| Formula | Space group | Functional | Result |
|---|---|---|---|
| AlTa3Te6 (aluminum tantalum telluride) | Pnma | r2SCAN+rVV10 | mean net atomic charge of Al from Bader analysis 1.23 e; mean net atomic charge of Ta from Bader analysis 1.07 e; mean net atomic charge of Te from Bader analysis -0.74 e |
| K3Mn2F7 (potassium manganese fluoride) | I4/mmm | r2SCAN+U | mean net atomic charge of K from Bader analysis 0.90 e; mean net atomic charge of Mn from Bader analysis 1.63 e; mean net atomic charge of F from Bader analysis -0.85 e |
| Ti6BiN (titanium bismuth nitride) | R-3m | r2SCAN meta-GGA | mean net atomic charge of Ti from Bader analysis 0.62 e; mean net atomic charge of Bi from Bader analysis -1.58 e; mean net atomic charge of N from Bader analysis -2.13 e |
| intermetallic Fe6Ga5 | C2/m | r2SCAN meta-GGA | mean net atomic charge of Fe from Bader analysis 0.04 e; mean net atomic charge of Ga from Bader analysis -0.05 e |